Computed values

DD-PBE0 on HSE06 geometries predicts that C on O's site next to Si on Hf's site in monoclinic HfO2 (P21/c) (charge +1, spin 1/2, on the O site with 4 Hf at a mean 2.20 Å, about C1 symmetry, nucleus: O with 3 Hf at 2.06 to 2.16 Å, 2.85 Å from the atom with the most spin) (remark: this charge is never the stable one) has a ¹⁷O isotropic hyperfine coupling constant of -5.53 MHz, a uniaxial hyperfine constant b of the oxygen-17 nucleus (A∥ = a + 2b) of -1.58 MHz, a quadrupolar coupling constant χ of oxygen-17 of 1.04 MHz and a net spin within the atom's Voronoi cell of 0.011 electrons.

PBEsol on HSE06 geometries gives vanadium incorporated on the Si sublattice in low quartz (silicon dioxide) (charge -1, spin 1, about C2 symmetry, nucleus: O with 2 Si at 1.60 to 1.63 Å, 3.56 Å from the atom with the most spin, mean of 4 alike) a ¹⁷O isotropic hyperfine coupling constant of -0.61 MHz, a uniaxial hyperfine constant b of the oxygen-17 nucleus (A∥ = a + 2b) of -0.23 MHz, a quadrupolar coupling constant χ of oxygen-17 of -5.15 MHz and a net spin within the atom's Voronoi cell of 0.001 electrons.